Computed values

Within r²SCAN, the Σ39 (111) twist grain boundary in diamond-cubic Si (remark: not checked against measurements) is found to have a work of separation relative to the crystal's relaxed free surfaces of 2.50 J m-2 and an ideal work of cleavage of the bulk crystal on the GB planes of 3.12 J m-2.